Computed values

Q: What does SevenNet-l3i5 (machine-learned potential) give for VPt₃Te₈ (P2/m) (remark: doubtful: it includes the strain energy of another functional's geometry)?
A: The formation energy is -0.35 eV per atom.

Q: What does PBE+D3(BJ) give for TaMoS₄ (Pm)?
A: The formation energy is -1.10 eV per atom.

Q: What does PBE give for RbYHf₂O₆ (P4/mmm)?
A: The formation energy is -3.17 eV per atom.

Task: estimate the PBE result for MnTe (manganese(II) telluride) (Fm3̄m) (ferromagnetic configuration).
Answer: formation energy -0.04 eV per atom
Experiment gives MnTe (NiAs type, P63/mmc) a formation enthalpy of -0.5768 eV/atom.